ZnCdTe2 (space group R3m, #160), neutral tellurium vacancy (V_Te) (next to 3 Cd and 1 Zn), 28-atom cell by PBE => computed widest gap near the Fermi level 1.165 eV, computed gap between filled and empty levels 1.165 eV
MgC4H4O4 (space group C2, #5) by PBEsol => computed widest gap near the Fermi level 5.199 eV, computed gap between filled and empty levels 5.199 eV
zinc-blende indium mononitride, nitrogen-site germanium (Ge_N), 1 in 16 by r2SCAN => computed widest gap near the Fermi level 0.201 eV, computed gap between filled and empty levels 0.000 eV; vs experiment: undoped InN (zincblende, F-43m): band gap 0.61 eV (direct)
LiTiPO5 (space group Pnma), neutral O vacancy (site 1 of 4), 32-atom cell by optB86b-vdW+U => computed widest gap near the Fermi level 2.888 eV, computed gap between filled and empty levels 2.888 eV
HfSnO4 (space group Cmmm) by HSE06@PBE => computed widest gap near the Fermi level 3.909 eV, computed gap between filled and empty levels 3.909 eV
Mg2GeSiO6 (space group R3, #146), neutral magnesium-on-silicon antisite (Mg_Si), 40-atom cell by r2SCAN => computed widest gap near the Fermi level 4.978 eV, computed gap between filled and empty levels 0.000 eV
Zr2GeSiO8 (space group I-4), neutral Ge-on-Zr antisite (site 2 of 2), 24-atom cell by HSE06@PBE => computed widest gap near the Fermi level 3.289 eV, computed gap between filled and empty levels 3.289 eV
Li2TaNbO6 (space group R3), Ti substituting for Nb, 1 in 4 by PBE => computed widest gap near the Fermi level 3.374 eV, computed gap between filled and empty levels 0.000 eV
ZnSb2O4 (space group P42/mbc), neutral O vacancy (next to 2 Sb and 1 Zn), 28-atom cell by PBE0@PBE => computed widest gap near the Fermi level 2.605 eV, computed gap between filled and empty levels 2.605 eV
BeZn2S3 (space group P3m1, #156), zinc-site indium (In_Zn) (site 2 of 2), 25% In by r2SCANh => computed widest gap near the Fermi level 0.674 eV, computed gap between filled and empty levels 0.151 eV, net spin moment of the cell 0.995 μB, largest spin moment on one atom 0.248 μB
Zn2InAl3O8 (space group P1, #1), neutral oxygen vacancy (V_O) (site 5 of 8), 28-atom cell by HSE06@PBE => computed widest gap near the Fermi level 3.035 eV, computed gap between filled and empty levels 3.035 eV
AlGa2As3 (space group Cm, #8) by HSE06@PBE => computed widest gap near the Fermi level 1.724 eV, computed gap between filled and empty levels 1.724 eV